Simulation summary

Calculations on the reaction SiHCl3* → SiHCl2* + Cl* on Si-terminated PtSi(011) (axes b < a < c) precovered with 3.8 CH3 per nm² (1.58 nm² cell) with RPBE//rev-vdW-DF2 (remark: the saddle is mainly another motion than the bond's breaking; the reactant is unbound in this method, so this means little) yield an intrinsic activation energy of the surface step, from the adsorbed reactant of 0.76 eV.

With HSE, we obtain for the magnesium-nitrogen pair (Mg_Zn–N_O) in InGaZnO4 (space group P2/m) (with its cations ordered, on the O site with 2 Ga + 2 Zn neighbours at a mean 1.99 Å, net spin 1 μB at charge +2 and 0 μB at charge +1, in a metastable form at charge +1) (remark: one charge is never the lowest (negative U); the pair isn't bound at some charges) a ΔQ (+2/+1) of 2.70 amu^½ Å and a largest atom displacement on changing charge state, +2/+1 of 0.17 Å.